ZnAg2GeS4 in No. 31 by r²SCAN → r2SCAN gap without SOC 1.20 eV [measured: ZnAg2GeS4 (phase not stated): band gap = 2.5 eV (powder)]
Sb2O13Se4 in No. 7 by r²SCAN → r2SCAN gap without SOC 2.80 eV
PbP2O6 in P21/c by r²SCAN → r2SCAN gap without SOC 5.04 eV
LiLaOSe in P4/nmm by r²SCAN → r2SCAN gap without SOC 3.33 eV